Task: estimate the hybrid DFT (HSE06) result for a neutral vacant aluminum site in trigonal SrAlSi2 in No. 164 (32-atom cell).
Answer: electronic DOS in a window of about ±0.4 eV centered on the Fermi energy 0.224 states/eV per atom

Q: What does r2SCAN+SOC give for a neutral zinc-on-yttrium antisite defect in trigonal Mg3Y3IrZn2 in No. 157 (27-atom cell)?
A: The electronic DOS in a window of about ±0.4 eV centered on the Fermi energy is 0.769 states/eV per atom.

Q: What does hybrid DFT (HSE06) give for lutetium on the platinum site in Cr3Si-type Ti3Pt (1 in 8)?
A: The electronic DOS in a window of about ±0.4 eV centered on the Fermi energy is 0.756 states/eV per atom.

Q: What does AM05 give for tantalum on the vanadium site in orthorhombic ScVO4 in No. 63 (1 in 6) (remark: doubtful: it includes the strain energy of another functional's geometry)?
A: The substitutional energy is -0.80 eV.

Task: estimate the EV93 result for O substituting for N in Zr3GaN in Cmcm (1 in 6).
Answer: electronic DOS in a window of about ±0.4 eV centered on the Fermi energy 0.578 states/eV per atom

Task: estimate the HSE12s result for trigonal FeMnCo2Ni8 in No. 162.
Answer: magnetic moment 1.61 Bohr magnetons per atom

Task: estimate the DFT-PBEsol result for orthorhombic Cu2CaSiTe4 in No. 42.
Answer: atomic volume 28.7 Å^3/atom

Q: What does revTPSS give for hafnium on the tantalum site in monoclinic Ta2PdSe6 in No. 12 (1 in 6)?
A: The electronic DOS in a window of about ±0.4 eV centered on the Fermi energy is 0.239 states/eV per atom.

Q: What does DFT-PBEsol give for a (11-20)-oriented surface of trigonal HfTiAsP in No. 164 (5.4 Å film)?
A: The specific surface energy is 1.88 J/m^2.

Task: estimate the DFT-PBEsol result for monoclinic AgMnO4 in No. 14.
Answer: heat of formation -1.00 eV per atom

Task: estimate the PET-OMat-S (machine-learned potential) result for Sc4AsSe3 in I4/mmm.
Answer: elastic tensor component C44 26.55 GPa, Poisson's ratio (Hill) 0.281, aggregate compressional wave velocity VP 5.223 km s⁻¹, transverse elastic wave velocity in the polycrystal 2.885 km s⁻¹ and ΘD (elastic) 348.9 K

Task: estimate the EAM (force field) result for tetragonal Zr4Cu3 in No. 139.
Answer: bulk modulus B 88 GPa

Task: estimate the DFT (r2SCAN) result for a (100)-oriented surface of tetragonal Ba2SrFeO6 in No. 87 (8.8 Å film).
Answer: magnetic moment 0.40 Bohr magnetons per atom

Q: What does MACE-MPA-0 (machine-learned potential) give for rhombohedral LaYO3 in No. 148?
A: The elastic tensor component C44 is 45.91 GPa, the Poisson's ratio (Hill) is 0.321, the aggregate compressional wave velocity VP is 5.663 km s⁻¹, the transverse elastic wave velocity in the polycrystal is 2.906 km s⁻¹ and the ΘD (elastic) is 381.8 K.

Task: estimate the revM11 result for trigonal In5AlSb6 in No. 156.
Answer: computed maximum bandgap in the neighbourhood of the Fermi energy 4.143 eV and computed energy gap between occupied and unoccupied states 4.143 eV

Task: estimate the SOGGA11 result for monoclinic Ba6Se3S2 in No. 5.
Answer: computed band gap Eg 0.00 eV

Q: What does hybrid DFT (HSE06) give for a neutral Ni vacancy in NbNiSn in P63/mmc (36-atom cell)?
A: The electronic DOS in a window of about ±0.4 eV centered on the Fermi energy is 0.479 states/eV per atom.

Task: estimate the WC result for the (001) surface of Pt2Ag3 in I4/mmm (10.3 Å film).
Answer: electronic DOS in a window of about ±0.2 eV centered on the Fermi energy 0.515 states/eV per atom

Task: estimate the DFT-PBEsol result for a neutral vacant nickel site in cubic Rb2CdNiF6 in No. 225 (40-atom cell) (remark: not the ground state).
Answer: total spin magnetic moment of the cell 4 μ_B and largest on-site spin moment 1.106 μ_B

Q: What does DFT-PBEsol give for a (100)-oriented surface of tetragonal Mg2Rh2Al in No. 127 (9.4 Å film)?
A: The E_vac − EF is 3.80 eV.

Task: estimate the DFT-PBEsol result for triclinic Co2Ni5Pt3Cu6 in No. 1.
Answer: average bond length from Pt to its 12 closest atoms 2.566 Å

Task: estimate the optB86b-vdW result for MgHfIr2 in P4/mmm.
Answer: computed band gap Eg 0.00 eV

Q: What does DFT (r2SCAN) give for nitrogen on the sulfur site (site 4 of 5) in monoclinic Sn2Mo2S7Te in No. 8 (1 in 28)?
A: The substitutional energy is 1.31 eV.

Q: What does optB88-vdW give for tetragonal Sc2Pt4AlSi3 in No. 115?
A: The electronic DOS in a window of about ±0.4 eV centered on the Fermi energy is 0.535 states/eV per atom.